crystal	symmetry	system	theory	minimum optical phonon frequency ω_min at the Γ point (imaginary modes negative) [cm-1]
orthorhombic Zr-Pd-Au compound ZrPd3Au2	Cmmm	biaxially strained by -1% in the (001) plane	MACE-MPA-0 (machine-learned potential)	84.94